First-principles data

In-Ga-Zn oxide (amorphous, 3:1:1 metal atomic ratio), O atom (bonded to 3 In and 1 Ga at 1.94 to 2.41 Å), defect-free, quenched sample 8 by HSE06 on r2SCAN geometries (remark: such values missed their lab check; a learned potential made the glass; the sign means little, as η is near 1) => electric quadrupole coupling constant C_Q of the O-17 nucleus 1.89 MHz